Formula; Symmetry; System; Functional; Remark; Result
GaTe; -; sheet; r2SCAN+rVV10; doubtful: it includes the strain energy of another functional's geometry; formation energy -0.36 eV/atom
WVS2Te2; P3m1; -; PBE+D3(BJ); -; net magnetic moment 0.12 μB/atom
Bi2S3; -; ultrathin sheet, two monolayers stacked with a 180° twist, sulfur above sulfur; HSE06+D3(BJ); -; calculated smallest direct gap 1.673 eV
TiGaAl2Sb2As2; Pmm2; 4 + 4 superlattice; r²SCAN; doubtful; "density of states within about 0.4 eV of the Fermi level 0.273 states/eV per atom; spin polarisation near the Fermi level 92.63 %"
DyIr3B2; P6/mmm; -; GGA-PBEsol; -; formation energy -0.68 eV/atom
FeI2; -; ultrathin sheet, parallel-stacked bilayer, I on top of Fe; rev-vdW-DF2; -; work function 5.15 eV
rock-salt CHf; Fm-3m, no. 225; -; GGA-PBE; -; density of states within about 0.4 eV of the Fermi level 0.149 states/eV per atom
FeNiPt2; Pmmm, no. 47; -; GGA-PBEsol; -; net magnetic moment 1.02 μB/atom
GaInS2; -; ultrathin sheet; HSE06@PBE; -; calculated smallest direct gap 2.942 eV
GeSi3Ta2Zr2; Pm, no. 6; -; GGA-PBE; -; density of states within about 0.4 eV of the Fermi level 0.488 states/eV per atom
Mn2Al2SiGe; P4mm; 1 + 1 superlattice; SevenNet-0 (machine-learned potential); -; "shear modulus (Hill average) 22.55 GPa; Young's modulus (Hill average) 63.60 GPa; highest zone-centre vibration of the computed cell 305.2 cm⁻¹; Poisson's ratio (Hill average) 0.410; longitudinal speed of sound in a polycrystal 5.402 km/s; transverse speed of sound in a polycrystal 2.107 km/s"
Ge2SSe; Pmc21, no. 26; -; rev-vdW-DF2; -; mean electron effective mass 0.25 m_e
HfSnGeSiO8; I-4; 1 + 1 superlattice; PBE0@PBE; -; calculated band gap 5.30 eV
MoTe2; -; ultrathin sheet, two monolayers stacked with a 180° twist, tellurium above tellurium; r2SCAN+rVV10; -; calculated band gap 1.17 eV
Na6Sn2Zn; C2/m, no. 12; -; r²SCAN; doubtful: so small a gap may close between the k-points; calculated band gap 0.08 eV
Al2BaGa2; I4/mmm, no. 139; superlattice, 1/1 stacking; GGA-PBEsol; -; volume 22.5 Å³/atom
half-Heusler NiSiTi; -; -; PET-OMat-S (machine-learned potential); -; bulk modulus 139 GPa
CMoNbSi; P3m1, no. 156; -; PET-OMat-S (machine-learned potential); -; "shear modulus (Hill average) 95.16 GPa; Young's modulus (Hill average) 249.2 GPa; elastic constant C11 286.0 GPa; elastic constant C12 170.9 GPa; elastic constant C13 164.2 GPa; elastic constant C33 414.7 GPa"
RbKCl2; P4/mmm; 2 + 2 superlattice; RPBE; -; calculated band gap 4.80 eV
AlGaIn2O6; R3, no. 146; -; SevenNet-0 (machine-learned potential); -; "shear modulus (Hill average) 67.87 GPa; Young's modulus (Hill average) 177.8 GPa; elastic constant C11 296.9 GPa; elastic constant C12 140.1 GPa; elastic constant C13 89.22 GPa; elastic constant C33 211.4 GPa"
B4CoFe2Mn; Pm, no. 6; superlattice, 1/1 stacking; RPBE; doubtful: it includes the strain energy of another functional's geometry; formation energy -0.34 eV/atom
Ge3Se2SnTe2; R3m, no. 160; superlattice, 2/2 stacking; GGA-PBE; -; calculated band gap 0.34 eV
AlCTi3; Pm-3m, no. 221; -; GGA-PBEsol; -; formation energy -0.64 eV/atom
CuI; -; ultrathin sheet, two monolayers stacked with a 180° twist, iodine above iodine; PBE+D3(BJ); -; electron affinity 2.82 eV